DFT results

At the r2SCAN level, ordered TaAs₀.₅P₀.₅(010) in Imm2, orthorhombic (5.1 Å film) shows a density of states within about 0.2 eV of the Fermi level of 0.746 states/eV per atom.

At the PBEsol level, Sn_P in zincblende GaP in F4̄3m, cubic (1 in 16) shows a lattice constant a of 5.476 Å, a mean distance from the doped site to its 4 nearest neighbours of 2.538 Å and a change in volume per atom of 2.269 %.

At the PBE+D3(BJ) level, a sheet of PtS₂ in P3̄m1, trigonal (3 layers) shows a cleavage energy of 0.62 J/m².

At the revPBE level, TiTaSi₄ in C2/m, monoclinic (remark: doubtful: it includes the strain energy of another functional's geometry) shows a formation energy of -0.39 eV per atom.

According to PBEsol, HfSi₂N₄ in I4̄2d, tetragonal has a volume of 10.4 Å³ per atom.

According to PBEsol, the (11-20) surface of NiAs-type IrSn in P63/mmc (6.1 Å film) has a work function of 4.78 eV.

At the r²SCAN+D3(BJ)-ATM level, Sc3Ga5BAl3N12 in P31m shows a volume of 11.3 Å³ per atom.

According to PBE, the (010) surface of MnP-type PdSi in Pnma (3.5 Å film) has a mean distance to the nearest neighbour of 2.351 Å, a distance between the film's outermost nuclei of 1.440 Å and a shortest distance between two atoms of 2.351 Å.